r²SCAN molecular dynamics run on bare Pt(111) surface, one impact of a neutral 6.8 eV Xe atom, target at 0 K, bombarded at 30° to the normal, line of incidence 1.75 and 1.50 Å from two Pt atoms in the top surface plane (remark: not checked against measurements; one trajectory, not a mean) finished: kinetic energy of the scattered Xe = 2.88 eV, ratio of outgoing to incoming kinetic energy for scattered xenon = 42.4 %, angle of reflection θr of Xe relative to the normal = 49 deg, scattering angle of reflected Xe relative to the incident direction = 101 deg